monoclinic InGeS3 (space group C2/m), free-standing 2D crystal, 2 layers by MS-PBEl -> calculated Eg 1.05 eV
monoclinic Bi4Ti (space group C2/c), (0 0 1) surface, 9.0 Å film by r²SCAN+SOC (remark: doubtful: it includes the strain energy of another functional's geometry) -> specific surface energy 0.42 J m-2
monoclinic Lu4As2SbBi (space group P2/m) by DFT (r2SCAN) -> average nearest-neighbor distance around Lu (CN = 6) 2.958 Å
powellite (calcium molybdate), (0 0 1) surface, 8.5 Å film by DFT (LDA) -> ionization energy 7.75 eV
tetragonal Cu6YGe2 (space group P4/mmm), neutral interstitial boron, 36-atom cell by rMS-RPBEl -> density of electronic states g(E) within roughly 0.4 eV on either side of the Fermi level 0.319 states/eV per atom
InGaAsSb (space group Cm), neutral In-on-Ga antisite (site 1 of 3), 36-atom cell by DFT (r2SCAN) -> mean outward relaxation of the nearest neighbours around the defect 0.136 Å, maximum host-atom displacement 0.152 Å
trigonal In2Ti6N (space group P-3m1), (10-10) surface, 15.3 Å film by DFT (r2SCAN) -> specific surface energy 1.71 J m-2
monoclinic Zr3C2O (space group C2/m), (0 1 0) surface, 4.9 Å film by DFT-PBEsol -> vacuum work function 3.01 eV
TiNi2Al (space group P63/mmc), Tl substituting for Al, 1 in 8 by DFT (r2SCAN) -> density of electronic states g(E) within roughly 0.4 eV on either side of the Fermi level 0.637 states/eV per atom
monoclinic Ni3Pt4Co2 (space group C2/m), (1 0 0) surface, 12.2 Å film by hybrid DFT (HSE06) -> vacuum work function 4.69 eV
monoclinic In4Cu (space group C2/m), neutral interstitial nitrogen, 30-atom cell, In-rich by N12 (remark: doubtful: it includes the strain energy of another functional's geometry) -> energy of formation 1.01 eV
tetragonal InY2La (space group I-4m2), (1 0 0) surface, 9.5 Å film by DFT-PBEsol -> density of electronic states g(E) within roughly 0.2 eV on either side of the Fermi level 1.405 states/eV per atom
monoclinic InPdPt (space group C2/m), neutral platinum monovacancy (next to 4 In, 6 Pd and 2 Pt), 36-atom cell by vdW-DF -> density of electronic states g(E) within roughly 0.4 eV on either side of the Fermi level 0.341 states/eV per atom
rhombohedral CuAgCo2 (space group R3m), (11-20) surface, 5.2 Å film by r²SCAN+rVV10 -> magnetization M 0.98 μB per atom
triclinic Hg2ZnSe2Te (space group P1) by DFT-PBEsol -> formation energy from the elements -0.29 eV per atom
tetragonal Al2GaN3 (space group I-4m2), (1 0 0) surface, 6.3 Å film by HISS (remark: doubtful: it includes the strain energy of another functional's geometry) -> specific surface energy 2.37 J m-2
cubic Rh6Hf2C (space group Fm-3m) by DFT (r2SCAN) -> density of electronic states g(E) within roughly 0.4 eV on either side of the Fermi level 0.520 states/eV per atom
triclinic ordered Ba2Sn0.75Ge0.25P2 (space group P1) by DFT (r2SCAN) -> atomic volume 31.6 Å^3/atom
Pt2PdGe (space group Fmmm), neutral Ge-on-Pd antisite, 32-atom cell, from the pure elements by DFT (r2SCAN) -> energy of formation 1.76 eV
SrGe2 (space group Pnma) by DFT (LDA) -> calculated maximum gap around the Fermi energy 0.261 eV, calculated electronic gap between occupied and empty levels 0.261 eV
monoclinic SnZrS2Se2 (space group Cm) by rev-vdW-DF2 -> formation energy from the elements -0.92 eV per atom
tetragonal HgPd5P (space group P4/mmm), neutral palladium monovacancy (12-fold site), 28-atom cell, from the pure elements by hybrid DFT (HSE06) (remark: doubtful: it includes the strain energy of another functional's geometry) -> energy of formation 1.23 eV
monoclinic Pd3Te3Se (space group Cm) by rVV10 -> atomic volume 23.8 Å^3/atom
monoclinic AlGa5As2Sb4 (space group Pm), aluminum-site mercury, 1 in 4 by hybrid DFT (HSE06) -> calculated maximum gap around the Fermi energy 0.396 eV, calculated electronic gap between occupied and empty levels 0.000 eV
tetragonal RuCrTa6 (space group I4/mmm), ruthenium-site manganese, 1 in 4 by DFT-PBEsol -> density of electronic states g(E) within roughly 0.4 eV on either side of the Fermi level 0.793 states/eV per atom
rhombohedral ordered Mg0.25Cd0.75S0.25Te0.75 (space group R3m), (11-20) surface, 6.7 Å film by hybrid DFT (HSE06) -> specific surface energy 0.28 J m-2
tetragonal Al5Ni2Rh2Ir (space group P4/mmm) by DFT-PBEsol -> bulk modulus K 203 GPa
tetragonal CoIr2Mn (space group P4/mmm), manganese-site chromium, 1 in 8 by DFT (r2SCAN) (remark: doubtful: the cells may be in different spin or electronic states, so their differences needn't come from the stated change) -> density of electronic states g(E) within roughly 0.4 eV on either side of the Fermi level 0.899 states/eV per atom, spin polarization ratio near the Fermi energy 21.76 %, net spin magnetic moment per cell 25.66 μB
tetragonal ordered Zr0.5Ti0.5IrCoZn (space group P-4m2), titanium-site tantalum, 1 in 4 by DFT-PBEsol (remark: doubtful: the average over energy may be far from the value at the Fermi level itself, and can even change the other way) -> density of electronic states g(E) within roughly 0.4 eV on either side of the Fermi level 0.450 states/eV per atom
RuW4V5, (101) slab, about 9 Å thick ({510} on the underlying cubic axes) by MS-PBEl -> density of electronic states g(E) within roughly 0.2 eV on either side of the Fermi level 0.906 states/eV per atom
rhombohedral magnesium iodide (space group R-3m), free-standing 2D crystal, 1 layer by optB86b-vdW -> ionization energy 6.54 eV
hexagonal Ga4Sc3Ge2 (space group P-62m) by DFT (r2SCAN) -> formation energy from the elements -0.56 eV per atom